First-principles data

Task: estimate the HSE06 on r²SCAN geometries result for an added Mo atom in a-CaMgSi2O6 (charge state q = +2, electron chemical potential at midgap, average over the cells' most stable sites) (remark: not checked against measurements; a learned potential made the glass).
Answer: solution energy (atomic Mo reference) -3.84 eV

Task: estimate the RPBE on rescaled r²SCAN geometries result for the bound C–vacancy pair, with the vacancy on the Si site, in VSi2 in P6222 (5 Si and 5 V around C, counting Si vacancy formation relative to pure Si, C chemical potential set by diamond) (remark: not checked against measurements).
Answer: E_sol (no ZPE) 3.12 eV

Task: estimate the PBEsol on r²SCAN geometries result for an added Rh atom in a-W2N (largest-void insertion with ionic relaxation, mean of the per-site values) (remark: not checked against measurements; a learned potential made the glass; the glass settled further at some sites; an estimate, as the glass settled further at some sites).
Answer: solution energy with respect to elemental bulk Rh -0.17 eV

Task: estimate the PBEsol on r²SCAN geometries result for an added Zn atom in a-Ru50Ta50 (largest-void insertion with ionic relaxation, mean of the per-site values) (remark: not checked against measurements; a learned potential made the glass).
Answer: solution energy with respect to elemental bulk Zn 0.28 eV

Q: What does optB86b-vdW on r²SCAN geometries give for Sn incorporated on the Nb sublattice (Sn_Nb) in NbB2 in P6/mmm (remark: not checked against measurements)?
A: The solution energy of Sn relative to bulk Sn and bulk Nb is 6.72 eV.

Q: What does r²SCAN give for vanadium incorporated on the Ni sublattice in NiAl in Pm-3m (chemical-potential range limited by precipitation of the pure elements or by vacancies forming spontaneously, without other compounds as competing phases) (remark: not checked against measurements)?
A: The dissolution energy of V from bulk V (Ni-rich) is 1.42 eV and the dissolution energy of V from bulk V (Al-rich) is 0.36 eV.

Task: estimate the r²SCAN on r²SCAN+rVV10 geometries result for one Ne atom in HfAl2O5 with an amorphous structure (deepest energy well in a single cell, centered 2.43 Å from the closest atom of the undisturbed matrix, with a closest contact of 2.54 Å between Ne and O) (remark: not checked against measurements; a learned potential made the glass).
Answer: solution energy E_sol (gas-phase reference, negative = bound) 0.33 eV

Q: What does PBEsol on r²SCAN geometries give for Ru incorporated on the Hf sublattice (Ru_Hf) in HfC in Fm-3m (chemical-potential range limited by precipitation of the pure elements or by vacancies forming spontaneously, without other compounds as competing phases) (remark: not checked against measurements)?
A: The dissolution energy of Ru from bulk Ru (Hf-rich) is 3.38 eV and the dissolution energy of Ru from bulk Ru (C-rich) is 2.16 eV.